{"compound": "WPt6Ni", "space_group": "P4/mmm", "method": "SCAN+rVV10", "density of states within about 0.4 eV of the Fermi level [states/eV per atom]": 0.699, "spin polarisation near the Fermi level [%]": -23.70, "largest spin moment on one atom [μB]": 1.098}
{"compound": "Na2UI6", "space_group": "R-3", "method": "rVV10", "remark": "doubtful: the run may have ended in a false, metastable or unconverged electronic or spin state", "largest spin moment on one atom [μB]": 2.046}
{"compound": "AgSbS2 (silver antimony sulfide)", "space_group": "P2/c", "method": "mTASK", "hole mass (harmonic mean over directions) [m_e]": 0.503}
{"compound": "ScVB4 (11-20) surface", "space_group": "P6/mmm", "system": "4.5 Å film", "method": "r2SCAN", "work function [eV]": 4.54}
{"compound": "MgCd4SeTe4", "space_group": "Cm", "system": "(010) surface, 6.8 Å film", "method": "r2SCAN", "ionization energy [eV]": 5.67}
{"compound": "BiAsSe", "space_group": "Pnma", "system": "(110) surface, 8.7 Å film", "method": "HSE06", "computed band gap [eV]": 1.36}
{"compound": "In3Al4As5Sb2", "space_group": "Cm", "system": "cadmium dopant on an indium site (site 2 of 3), 1 in 9", "method": "PET-OMat-S (machine-learned potential)", "substitution energy [eV]": 0.58}
{"compound": "ordered Sn0.375Si0.125Ge0.5", "space_group": "Amm2", "system": "neutral antisite silicon on the germanium sublattice (site 2 of 3), 32-atom cell, from the pure elements", "method": "r2SCAN", "formation energy [eV]": 0.11}
{"compound": "HgZn3S4", "space_group": "Pm", "system": "As substituting for S (site 5 of 8), 1 in 16", "method": "r2SCAN", "lattice constant a [Å]": 6.728, "lattice constant b [Å]": 3.893, "lattice constant c [Å]": 12.95, "mean distance from the doped site to its 4 nearest neighbours [Å]": 2.433, "change in volume per atom [%]": 0.734}
{"compound": "LaZn2As2", "space_group": "P-3m1", "method": "PBEsol", "bulk modulus [GPa]": 76}
{"compound": "TiW2NbSe8", "space_group": "P-6m2", "method": "OFR2", "density of states within about 0.4 eV of the Fermi level [states/eV per atom]": 0.347}
{"compound": "CaAuSb", "space_group": "P63mc", "method": "rVV10", "density of states within about 0.2 eV of the Fermi level [states/eV per atom]": 0.063}
{"compound": "CaPdIn", "space_group": "P31m", "system": "neutral hydrogen in an interstitial position, 27-atom cell", "method": "MS-B86bl", "density of states within about 0.4 eV of the Fermi level [states/eV per atom]": 0.490}
{"compound": "ScFe4As2 (001) surface", "space_group": "P42/mnm", "system": "9.3 Å film", "method": "HISS", "remark": "doubtful", "work function [eV]": 4.03}
{"compound": "ordered Sn0.0625Si0.9375", "space_group": "P3m1", "method": "r2SCAN", "density of states within about 0.4 eV of the Fermi level [states/eV per atom]": 0.059}
{"compound": "Pd5ZnP", "space_group": "P4/mmm", "system": "neutral antisite phosphorus on the zinc sublattice, 28-atom cell, from the pure elements", "method": "SevenNet-0 (machine-learned potential)", "formation energy [eV]": 0.63}
{"compound": "ordered TaW4.5Mo0.5 (10-10) surface", "space_group": "P-3m1", "system": "11.6 Å film", "method": "PBEsol", "density of states within about 0.2 eV of the Fermi level [states/eV per atom]": 0.607}
{"compound": "Ba5Mg (110) surface", "space_group": "P4/mmm", "system": "6.1 Å film", "method": "AM05", "remark": "doubtful: it includes the strain energy of another functional's geometry", "surface energy [J/m2]": 0.50}
{"compound": "ZnO (zinc oxide)", "space_group": "I4/m", "system": "(110) surface plane, 5.8 Å film", "measured": "ZnO (P63mc): electron affinity = 4.3 eV (quoted as conduction band energy)", "method": "r2SCAN", "electron affinity [eV]": 3.88}
{"compound": "V2CdBr6", "space_group": "C2/m", "method": "LDA", "remark": "doubtful: it includes the strain energy of another functional's geometry", "formation energy [eV/atom]": -1.25}
{"compound": "BaInP", "space_group": "P4/nmm", "method": "r2SCAN", "density of states within about 0.4 eV of the Fermi level [states/eV per atom]": 0.251, "elastic constant C11 [GPa]": 57.84, "elastic constant C12 [GPa]": 25.71, "elastic constant C13 [GPa]": 9.34, "elastic constant C33 [GPa]": 88.07, "elastic constant C44 [GPa]": -0.01}
{"compound": "Zr4GaCo", "space_group": "I422", "method": "PBEsol", "density of states within about 0.4 eV of the Fermi level [states/eV per atom]": 1.200, "shear modulus (Hill average) [GPa]": 29.78, "Young's modulus (Hill average) [GPa]": 82.70, "Poisson's ratio (Hill average)": 0.389, "longitudinal speed of sound in a polycrystal [km/s]": 4.708, "transverse speed of sound in a polycrystal [km/s]": 2.010}
{"compound": "Hf5In", "space_group": "P-62m", "method": "HSE06", "computed band gap [eV]": 0.00}
{"compound": "Mg4NiO5 (100) surface", "space_group": "C2/m", "system": "12.8 Å film", "method": "HISS", "computed band gap [eV]": 0.98}
{"compound": "Hf4InGaN2 (11-20) surface", "space_group": "P-6m2", "system": "4.8 Å film", "method": "HISS", "work function [eV]": 3.59}
{"compound": "TiAl3 (titanium trialuminide)", "space_group": "Fmmm", "measured": "TiAl3 (phase not stated): band gap = 0 eV (metallic, no gap)", "method": "OFR2", "computed band gap [eV]": 0.00}
{"compound": "Hg4S2SeTe", "space_group": "Pmm2", "system": "chlorine dopant on a selenium site, 1 in 4", "method": "r2SCAN+SOC", "remark": "doubtful: it includes the strain energy of another functional's geometry", "substitution energy [eV]": -0.21}
{"compound": "antiperovskite Sr3SnO", "space_group": "Pm-3m", "system": "Lu substituting for Sr, 16.7% Lu", "method": "HSE06", "computed gap between filled and empty levels [eV]": 0.000}
{"compound": "TiTaC", "space_group": "R3m", "system": "tin dopant on a tantalum site (site 1 of 2), 1 in 8", "method": "r2SCAN+rVV10", "density of states within about 0.4 eV of the Fermi level [states/eV per atom]": 0.594}
{"compound": "LiLaPtSn", "space_group": "F-43m", "system": "Au substituting for Pt, 1 in 8", "method": "PET-OMAD-S (machine-learned potential)", "substitution energy [eV]": 0.56}
{"compound": "BaCaCdAs2", "space_group": "Cmc21", "system": "(100) surface, 6.6 Å film", "method": "LDA", "electron affinity [eV]": 3.63}
{"compound": "Nb5Ru6Pd", "space_group": "Immm", "method": "PBEsol", "density of states within about 0.4 eV of the Fermi level [states/eV per atom]": 0.775, "shear modulus (Hill average) [GPa]": 78.86, "Young's modulus (Hill average) [GPa]": 214.3, "Poisson's ratio (Hill average)": 0.359, "longitudinal speed of sound in a polycrystal [km/s]": 5.794, "transverse speed of sound in a polycrystal [km/s]": 2.717}